Calculated properties

Calculations on the band of the scissor of CH2 bonded to two C (one mode per cell) at the reacting site before the step O-H* + O-Ru(EtCp)* → (O)2Ru* + EtCpH (earlier: Ru(EtCp)(dmpd) binds at O-H and loses dmpd as Hdmpd; dmpd = 2,4-dimethylpentadienyl) on a-SiO2 terminated by OH at an areal density of 4.1 nm⁻² (1.5 nm² supercell) with PBEsol (remark: not checked against measurements; one small patch, and a learned potential made the glass) yield an IR intensity per cell from the dynamic dipole normal to the surface of 2.2 km/mol.

Calculations on the band of the Hf-N stretch of N bonded to two C and Hf (mixed with the rock of CH3 bonded to C; skeletal bend at N bonded to two C and Hf; one mode per cell) at the reacting site after the step Si-H* + Hf(NEt2)4 → Si-Hf(NEt2)3* + HNEt2 on H-passivated Si(100)-2×1 surface made up of H–Si–Si–H dimers (1.2 nm² supercell) with rev-vdW-DF2 (remark: not checked against measurements; the product may have lower forms) yield an IR intensity per cell from the dynamic dipole normal to the surface of 2.6 km/mol.